Computed values

- Ga$_3$Al$_2$As$_5$ (Cm, monoclinic), bismuth replacing arsenic (Bi$_{\mathrm{As}}$) (site 4 of 5), 1 in 15: DFT-LDA (remark: doubtful: it includes the strain energy of another functional's geometry) substitution energy 1.2 eV
- Ta2GaC MAX phase (P63/mmc), N substituting for C, 1 in 8: MACE-MPA-0 (machine-learned potential) substitution energy -0.3 eV
- Sn$_3$Si$_3$N$_8$ (P$\bar{6}$, hexagonal), oxygen replacing nitrogen (O$_{\mathrm{N}}$) (next to 3 Si), 1 in 16: r2SCAN meta-GGA substitution energy -0.6 eV
- BaSrTi$_2$O$_6$ (Pm, monoclinic), phosphorus replacing oxygen (P$_{\mathrm{O}}$) (site 4 of 4), 1 in 18: DFT (PBEsol) substitution energy 7.6 eV
- Sb2TeSe (P3m1), S substituting for Se (site 1 of 3), 1 in 12: DFT-LDA (remark: doubtful: it includes the strain energy of another functional's geometry) substitution energy 0.0 eV
- CdZn$_5$STe$_5$ (P3m1, trigonal), copper replacing cadmium (Cu$_{\mathrm{Cd}}$), 1 in 4: r2SCAN meta-GGA substitution energy 0.9 eV
- barium hexafluorostannate (R-3), indium on the tin site, 1 in 4: SevenNet-l3i5+D3(BJ) (machine-learned potential) (remark: doubtful: it relaxed to a cell whose proportions differ from the given one's by over 8%) substitution energy 2.1 eV
- HfZrS2Se2 (P-3m1), As substituting for Se, 1 in 8: rVV10 (remark: doubtful: it includes the strain energy of another functional's geometry) substitution energy 2.0 eV
- Ta2NbSi6 (C222), Hf substituting for Nb, 1 in 4: DFT (PBEsol) (remark: doubtful: it includes the strain energy of another functional's geometry) substitution energy 0.1 eV
- InAlPAs (R3m, rhombohedral), germanium replacing indium (Ge$_{\mathrm{In}}$), 1 in 7: PBEsol+D3(BJ) (remark: doubtful: it includes the strain energy of another functional's geometry) substitution energy 0.9 eV
- MgZnO$_2$ (Pmc2$_1$, orthorhombic), yttrium replacing magnesium (Y$_{\mathrm{Mg}}$), 1 in 8: SevenNet-l3i5+D3(BJ) (machine-learned potential) substitution energy -0.8 eV
- Al$_2$O$_3$ (R$\bar{3}$, rhombohedral), tin replacing aluminum (Sn$_{\mathrm{Al}}$) (site 1 of 3), 1 in 16: DFT-LDA substitution energy 7.5 eV
- SiC (Cmc21), P substituting for C (site 1 of 2), under +2% of biaxial strain in the (11-20) plane, 1 in 16: TPSS (remark: doubtful: it includes the strain energy of another functional's geometry) substitution energy 2.6 eV
- Th3In5 (Cmcm), Cd substituting for In (site 2 of 3), 1 in 20: r2SCAN meta-GGA substitution energy 0.4 eV
- wurtzite CdS (P6$_3$mc, hexagonal), indium replacing cadmium (In$_{\mathrm{Cd}}$), 1 in 18: DFT (PBEsol) (remark: doubtful: it includes the strain energy of another functional's geometry) substitution energy 0.8 eV
- Pt3NiAl4 (R3), Zn substituting for Ni, 1 in 4: DFT (PBE) (remark: doubtful: it includes the strain energy of another functional's geometry) substitution energy 0.8 eV
- CoNi$_3$Si$_8$ (Cmmm, orthorhombic), gold replacing nickel (Au$_{\mathrm{Ni}}$) (site 1 of 2), 1 in 6: r2SCAN meta-GGA (remark: doubtful: it includes the strain energy of another functional's geometry) substitution energy 2.8 eV
- zincblende AlP (F$\bar{4}$3m, cubic), mercury replacing aluminum (Hg$_{\mathrm{Al}}$), 1 in 16: LAK (remark: doubtful: it includes the strain energy of another functional's geometry) substitution energy 3.5 eV
- LaPd$_2$Sb$_2$ (P4/nmm, tetragonal), calcium replacing lanthanum (Ca$_{\mathrm{La}}$), 1 in 6: DFT-LDA substitution energy 0.9 eV
- α-Si$_3$N$_4$, carbon replacing nitrogen (C$_{\mathrm{N}}$) (site 4 of 4), 1 in 16: SevenNet-l3i5 (machine-learned potential) substitution energy 3.8 eV
- InBNSb (R3m, rhombohedral), sulfur replacing nitrogen (S$_{\mathrm{N}}$), 1 in 7: DFT (PBE) (remark: doubtful: it includes the strain energy of another functional's geometry) substitution energy 0.1 eV
- GeSi5C6 (P3m1), B substituting for C (site 5 of 6), 1 in 24: DFT (PBEsol) substitution energy 2.0 eV
- MnBi2Se4 (P-1), Sn substituting for Bi (7-fold site), 1 in 8: r2SCAN meta-GGA (remark: not the ground state) substitution energy 0.2 eV
- BaPt$_2$S$_3$ (P4$_1$2$_1$2, tetragonal), strontium replacing barium (Sr$_{\mathrm{Ba}}$), 1 in 4: DFT (PBEsol) (remark: doubtful: it includes the strain energy of another functional's geometry) substitution energy 0.4 eV